First-principles data

Within PBEsol+DMFT, WV₄ [I4/m] ((001) biaxial strain, ε = -1%) is found to have a theoretical energy gap of 0.00 eV.

C₆H₆N₂O₄S [Cc] (+0.75% shear deformation between [001] and [010]) was studied in HSE06+D3, where its theoretical energy gap equals 3.92 eV.